First-principles data

interstitial H in amorphous In-Y oxide (In:Y = 5:1) / DD-PBE0 (remark: a learned potential made the glass; not checked against measurements) / σ_sites of the minimum single-hop proton hopping barrier to another O, q = +1: 0.25 eV
H interstitial in amorphous In-Al-O (In:Al = 2:1) / DFT-HSE06 (remark: a learned potential made the glass; not checked against measurements; in r2SCAN it would probably ionise first at some sites) / standard deviation of the easiest single hop's barrier height over sites, for H hopping from metal to metal in charge state -1: 0.35 eV
interstitial H in amorphous In-Sn oxide (In:Sn = 5:1) / DFT-HSE06 (remark: a learned potential made the glass; not checked against measurements; in r2SCAN it would probably ionise first at most sites; a larger cell would probably lower r2SCAN's barrier at some sites) / standard deviation of the easiest single hop's barrier height over sites, for H hopping from metal to metal in charge state -1: 0.47 eV
one H substituting for O in amorphous In-Ga-Sn oxide (In:Ga:Sn = 4:1:1) / DFT-HSE06 (remark: a learned potential made the glass; not checked against measurements; in r2SCAN it would probably ionise first at some sites) / site-to-site standard deviation of the minimum single-hop barrier from metal-bound H to a hydroxyl, q = +1: 0.26 eV / standard deviation of the easiest single hop's barrier height over sites, for H hopping from metal to metal in charge state +1: 0.50 eV
F interstitial in amorphous In-Zn-O (In:Zn = 1:1) / HSE06 (relaxed in HSE06) (remark: a learned potential made the glass; not checked against measurements; a lower hop is often missed; one hop doesn't show how mobile it is) / standard deviation across sites of the lowest single-hop activation energy of F, charge -1: 0.43 eV
interstitial H in amorphous Sn-Zn oxide (Sn:Zn = 1:2) / HISS (remark: a learned potential made the glass; not checked against measurements; in r2SCAN it would probably ionise first at some sites) / standard deviation of the easiest single hop's barrier height over sites, for H hopping from metal to metal in charge state -1: 0.41 eV
H at an interstitial site in amorphous In-Al-Zn oxide (In:Al:Zn = 3:1:2 at. ratio) / HISS (remark: a learned potential made the glass; not checked against measurements; in r2SCAN it would probably ionise first at some sites; a larger cell would probably lower r2SCAN's barrier at most sites) / site-to-site standard deviation of the minimum single-hop barrier from metal-bound H to a hydroxyl, q = -1: 0.50 eV
one H substituting for O in amorphous In-Hf-Zn oxide (In:Hf:Zn = 3:1:2) / HSE06 (relaxed in HSE06) (remark: a learned potential made the glass; not checked against measurements) / site-to-site standard deviation of the minimum single-hop barrier from metal-bound H to a hydroxyl, q = +1: 0.28 eV
O vacancy with one H inside, in amorphous InWO (cation ratio In:W = 5:1) / DFT-HSE06 (remark: a learned potential made the glass; not checked against measurements; in r2SCAN it would probably ionise first at some sites) / site-to-site standard deviation of the minimum single-hop barrier from metal-bound H to a hydroxyl, q = +1: 0.28 eV / standard deviation of the easiest single hop's barrier height over sites, for H hopping from metal to metal in charge state +1: 0.72 eV
H at an interstitial site in amorphous In-Sn-Zn oxide (In:Sn:Zn = 4:1:1 at. ratio) / DFT-HSE06 (remark: a learned potential made the glass; not checked against measurements; in r2SCAN it would probably ionise first at some sites; a larger cell would probably lower r2SCAN's barrier at some sites) / standard deviation of the easiest single hop's barrier height over sites, for H hopping from metal to metal in charge state -1: 0.30 eV
Cl on O's site in amorphous In-Ga-Zn oxide (In:Ga:Zn = 1:1:4) / DFT-HSE06 (remark: a learned potential made the glass; not checked against measurements; a lower hop is often missed; one hop doesn't show how mobile it is) / standard deviation across sites of the lowest single-hop activation energy of Cl, charge +1: 0.47 eV
interstitial Cl in amorphous In-Ga-Zn oxide (In:Ga:Zn = 5:1:3) / DFT-r2SCAN (remark: a learned potential made the glass; not checked against measurements; a lower hop is often missed; one hop doesn't show how mobile it is) / standard deviation across sites of the lowest single-hop activation energy of Cl, charge -1: 0.81 eV
Cl occupying the oxygen site in a-In2O3 / HISS (remark: a learned potential made the glass; not checked against measurements; a lower hop is often missed; one hop doesn't show how mobile it is) / standard deviation across sites of the lowest single-hop activation energy of Cl, charge +1: 0.35 eV
interstitial H in amorphous Ga-Sn oxide (Ga:Sn = 1:1) / HISS (remark: a learned potential made the glass; not checked against measurements; only 5 of 12 sites gave a value) / site-to-site standard deviation of the minimum single-hop barrier from metal-bound H to a hydroxyl, q = -1: 0.30 eV
amorphous SnO2 with an O vacancy / DD-PBE0 (remark: a learned potential made the glass; not checked against measurements; only 6 of 24 sites gave a value; in r2SCAN it would probably ionise first at most sites; a larger cell would probably lower r2SCAN's barrier at most sites) / site-to-site spread (SD) of the lowest single-jump vacancy barrier, q = 0: 0.53 eV
O vacancy with one H inside, in amorphous InMgO (cation ratio In:Mg = 5:1) / HSE06 (relaxed in HSE06) (remark: a learned potential made the glass; not checked against measurements) / site-to-site standard deviation of the minimum single-hop barrier from metal-bound H to a hydroxyl, q = +1: 0.13 eV